DFT results

Cl/Ge(110), neutral Al atom on Ge's site, surface supercell of 1.36 nm² / r²SCAN+rVV10 (remark: this method missed its lab check; includes a rearrangement of the surface; includes the strain of a crowded layer) / segregation energy from the sixth atomic layer to the top atomic layer, with that site's Cl gone to the gas as ½ Cl2 (negative if favourable) 1.07 eV